Crystal  Space group  System  Functional  Remark  IP [eV]
Er₃SmS₆(30-1) surface  P2₁/m  -  r²SCAN  4f levels left out  6.4
Zn2I2BrCl  Cmc21  (010) surface  r²SCAN  -  6.1